Simulation summary

| Formula | Space group | Case | Method | Remark | Result |
|---|---|---|---|---|---|
| cobalt-doped wurtzite ZnO (4.17% of cation sites) | - | stress-free, one quasi-random Zn46Co2O48 cell | HSE06 | not checked against measurements | stiffened longitudinal acoustic velocity along c 6.45 km/s |
| the aqueous cleavage of the Ga-O bond of Ga(OH)F(H2O)-OGa(OH)2(H2O) (a cluster model of Ga2O3) by H3PO4 | - | 3 further explicit waters, etchant at 1 mol/L, a path on which the metal first binds the new group | ωB97M-V/C-PCM//B3LYP-D4 | this method missed its lab check; includes the metal's uptake of water; the metal may hold too few waters; forms with a further bridge, which can be much lower, were left out | relative Gibbs energy of the pre-reactive complex (25 °C, separated reactants as zero) -66.3 kJ/mol; free energy of the Ga–O bond-forming transition state TS1 relative to the isolated reactants at 25 °C -32.7 kJ/mol; relative free energy of the pre-cleavage intermediate carrying a new non-aqua ligand on the metal (25 °C, sum of isolated reactants set to zero) -87.6 kJ/mol; relative free energy of TS2 at 25 °C (Ga-O cleavage, separated reactants taken as zero) -22.2 kJ/mol; free energy of the product complex with respect to the isolated reactants at 25 °C -73.8 kJ/mol |
| reaction Rh(Me-amd)(CO)2* → Rh(CO)2* + Me-amd* on Rh(111) precovered with 5.7 NH per nm² | - | 1.57 nm² cell, Me-amd: N,N'-dimethylacetamidinate | r2SCAN+rVV10//rev-vdW-DF2 | the same calculation in rev-vdW-DF2 missed its lab check on clean surfaces' barriers; the barrier may be too high, as the path starts above the reactants' lowest state; the slab's lower magnetic state isn't used; it binds differently on the clean surface | transition-state destabilization relative to the clean surface, both energies referenced to the gas (positive = less stable) 1.45 eV |
| c-boron monoarsenide | - | Ag dopant on a B site, in the growth that favours it most, with chemical potentials relative to the elements of 0 eV for Ag and -0.24 eV for B | r2SCAN with HSE06 band edges | not checked against measurements | ΔE$_{f}$(q = 0) with the Fermi energy at the VBM 3.96 eV; ΔE$_{f}$(q = -1) with the Fermi energy at the VBM 4.91 eV; ΔE$_{f}$(q = -2) with the Fermi energy at the VBM 6.46 eV; formation energy for E$_{F}$ in the middle of the band gap 3.96 eV |
| H-terminated Si(111) (one H per surface Si atom) | - | etch step (*Si)2SiBr2 → the surface without it + SiBr2(g) (SiBr2 leaving; once the site has reacted with 1 HBr), 1.15 nm² cell | rev-vdW-DF2//r2SCAN+rVV10 | r2SCAN+rVV10 missed its lab check on barriers; the saddle may be that of another motion | reaction barrier 2.26 eV; reverse barrier from the adsorbed products 0.17 eV; overall E$_{a}$ (max. rise from any state to a later one, incl. desorption) 2.70 eV |
| Pca2_1 ZrO$_{2}$ (101) slab in vacuum (8 cation layers) | - | polar axis c, with 2 × (O replaced by 2 F) on each face per 37 Å² cell | r2SCAN+rVV10 | not checked against measurements; includes the effect of the field from its faces' net charge; it may have no barrier to the lower form; only metastable | energy relative to the most stable structure found for this film 76 meV per cation |
| H interstitial near the interfaces of a ZrO$_{2}$/SiO$_{2}$/Si(001) gate stack | - | 1.4 Å into the amorphous SiO2 from interface 2, the first interface of SiO2 with ZrO2, bonded to 1 O at charge +1, bonded to 3 Zr at charge -1 | HSE06 | one site in one model; its depth differs with its charge | spin-only total magnetic moment of the supercell, charge state -1 0.00 Bohr magnetons; H–Zr bond length, the shortest bond of the H atom, in charge state -1 1.961 Å; atomic charge of H in the intrinsic atomic orbital basis, charge state -1 -0.27 e |
| Ta | Im-3m | Rh migration by the vacancy mechanism, on Ta's site, paired with a vacancy of Ta | RPBE on r2SCAN geometries | the same calculation in r2SCAN missed its lab check on differences between solutes | Q with thermal equilibrium vacancies 4.26 eV; Q at fixed vacancy concentration 1.31 eV |
| bixbyite yttrium(III) oxide | - | Si dopant on an Y site neighboring a Zr dopant on an Y site, charge +1, spin 1/2, on the Y site with 6 O at a mean 2.28 Å and the Y site with 6 O at a mean 2.28 Å, about C1 symmetry, nucleus: Y with 6 O at 2.21 to 2.66 Å, 3.98 Å from the atom with the most spin | PBEsol on HSE06 geometries | this charge is never the stable one | net unpaired spin inside the atomic Voronoi polyhedron 0.126 electrons |
| the reaction CH3CH2OH* → CH2CH2OH* + H* on Ru(0001) precovered with 1.9 chd per nm² | - | 1.59 nm² cell, chd: 1,3-cyclohexadiene | harmonic transition-state theory on optB88-vdW//rev-vdW-DF2 | the same calculation in rev-vdW-DF2 missed its lab check on clean surfaces' barriers | log₁₀ of the forward rate constant k$_{f}$ (s⁻¹) at 200 °C 4.1; log₁₀ of the forward rate constant k$_{f}$ (s⁻¹) at 300 °C 5.5; log₁₀ of the forward rate constant k$_{f}$ (s⁻¹) at 400 °C 6.5; log10 of the reverse reaction rate per site in s⁻¹ at unit coverages and 300 °C 5.6 |
| monoclinic HfO2 | P21/c | Ta on Hf's site next to interstitial H, in its lowest form at each charge | HSE06 | not checked against measurements | relaxation volume in charge state -1 with the Fermi level at the valence band maximum 0.7 Å^3; trace of the relaxation volume tensor for q = -1, E$_{F}$ at the CBM 0.6 Å^3 |
| Si0.5Ge0.5(100)-(2×1), with one H on each dimer atom | - | etch step (*Ge)(*Si)(*SiH)GeH + HCl(g) → (*Ge)(*Si)GeHCl + *SiH2 (HCl breaking the Ge-Si dimer bond), at the Ge that starts bonded to H at 1.54, Si at 2.40, Si at 2.46 and Ge at 2.44 Å, whose 2.46 Å bond breaks, 1.22 nm² cell | HSE06-D3(BJ)//r2SCAN+rVV10 | its k-points omit Γ, so the gap may be too wide; one random arrangement of the alloy | theoretical E$_{gap}$ (thin slab, incl. surface states, before reaction) 2.07 eV; E$_{HOMO}$ − E$_{vac}$ of the slab before reaction -5.26 eV; position of the slab's lowest empty level prior to reaction, with the vacuum level set to zero -3.19 eV; theoretical electronic band gap of the thin slab in the transition structure, with surface states included 2.00 eV; theoretical HOMO–LUMO gap of the thin slab with the reaction products adsorbed, including surface states 2.15 eV |